Within r²SCAN, CaNd2Ta2N6 in No. 139 is found to have a density of 8.08 g/cm³ and an E_compound − E_competing phases of 8 meV per atom.

chalcopyrite MgSnP2 was studied in the relaxation of a second structure type (r2SCAN), where its ΔEg (DFT) for the transition to the α-NaFeO2-type phase equals -1.76 eV and its V(α-NaFeO2 type)/V(original phase) − 1 equals -20.7 %.

MoPt2-type WPt2 was studied in r²SCAN, where its volume per atom equals 15.2 Å³/atom.

Sc2FeSi2 in No. 12 was studied in r²SCAN, where its ΔEf equals -0.72 eV atom⁻¹.

Within r²SCAN, Ni6InPb in No. 123 is found to have a shear modulus G of 73 GPa and a modulus of elasticity in tension of 190 GPa.

The (131) surface of Ti6C3O2 in No. 12 was studied in r²SCAN, where its workfunction equals 3.15 eV.

Ca2Co2Rh3B4 in Fmmm was studied in r²SCAN, where its density equals 6.59 g/cm³, its E_compound − E_competing phases equals 33 meV per atom, its cohesive energy of the solid equals 5.48 eV atom⁻¹ and its density of states at the Fermi level equals 0.38 per eV per atom.

MnNbF6 in No. 225 was studied in r2SCAN+DMFT at 600 K, paramagnetic, where its max. local √⟨m_z²⟩ (DMFT) equals 4.93 μB, its largest dynamically screened local magnetic moment along a single axis in the paramagnetic phase (DMFT) equals 4.92 μB and its paramagnetic DFT+DMFT gap equals 1.21 eV.

Within r²SCAN, YRh5 in P6/mmm is found to have a density of 10.04 g/cm³, an E_compound − E_competing phases of 79 meV per atom, a cohesive energy of the solid of 5.54 eV atom⁻¹ and a density of states at the Fermi level of 1.16 per eV per atom.

Bi3ScO6 in R-3 was studied in r²SCAN, where its shear modulus G equals 36 GPa and its modulus of elasticity in tension equals 92 GPa.

Within r2SCAN+rVV10, LaMg2Ni in No. 63 is found to have a ΔEf of -0.19 eV atom⁻¹.

Sc5MgCo4 in No. 166 was studied in r²SCAN (remark: the magnetic order is undecided), where its total magnetic moment per atom equals 0.11 μ_B/atom.

Within r²SCAN, the (102) surface of ErMn2Ge2 in No. 139 is found to have a surface energy γ of 1.26 J/m^2.

Ca2SnSe4 in No. 65 was studied in r2SCAN+rVV10, where its density equals 4.33 g/cm³, its E_compound − E_competing phases equals 50 meV per atom and its cohesive energy of the solid equals 4.14 eV atom⁻¹.

Within r²SCAN, the (111) surface of antiperovskite MgCo3C in No. 221 is found to have a surface energy γ of 2.18 J/m^2.

The (010) surface of Rb4HgS3 in No. 9 was studied in r²SCAN, where its surface energy γ equals 0.31 J/m^2.